Simulation summary

HfZrMoN3 [P3m1]
functional: PET-OMat-S (machine-learned potential)
bulk modulus: 247 GPa

fluorite zirconia
functional: PET-OMat-S (machine-learned potential)
ΔE relative to P21/c: 69.53 meV atom⁻¹